Calculated properties

[r²SCAN+rVV10] MgCp2 + clean W(110) adsorption system, not dissociated, surface concentration 0.88E14 cm-2 (remark: partly dissociated, with a bond stretched by over 18%): maximum change in Mg–C bond length upon adsorption = 1.365 angstrom, largest change in C–C bond distance upon adsorption = 0.083 angstrom, maximum change in C–H bond length upon adsorption = 0.067 angstrom